ThSF2 (Pmmn) by vdW-DF-cx (remark: doubtful: it includes the strain energy of another functional's geometry) -> heat of formation -3.46 eV atom⁻¹
Y4AgIn (P4/mmm) by MACE-MPA-0 (machine-learned potential) -> heat of formation -0.27 eV atom⁻¹
Pt5Ge (C2/m) by DFT-LDA (remark: doubtful: it includes the strain energy of another functional's geometry) -> heat of formation -0.10 eV atom⁻¹
TiMo2TaSi4 (Pmm2) by MS1 -> heat of formation -0.21 eV atom⁻¹
HgSn2ZnTe4 (C2/m) by DFT-LDA -> heat of formation -0.18 eV atom⁻¹
ZrPtGa (P6_3/mmc) by BEEF-vdW -> heat of formation -0.88 eV atom⁻¹
Ca2In4SO7 (R3m) by WC (remark: doubtful: it includes the strain energy of another functional's geometry) -> heat of formation -1.88 eV atom⁻¹
SnZn3SSe3 (P3m1) by vdW-DF2 (remark: doubtful: it includes the strain energy of another functional's geometry) -> heat of formation -0.65 eV atom⁻¹
Ca2AuCuP2 (P-6m2) by GGA-PBEsol -> heat of formation -0.89 eV atom⁻¹
Ba3Ti2O7 (I4/mmm) by AM05 (remark: doubtful: it includes the strain energy of another functional's geometry) -> heat of formation -3.05 eV atom⁻¹
Sn2GeSe6 (R-3) by HSE06+D3(BJ) -> heat of formation -0.35 eV atom⁻¹
Sr3Sc2O5Te (P4/mmm) by GGA-PBEsol -> heat of formation -3.03 eV atom⁻¹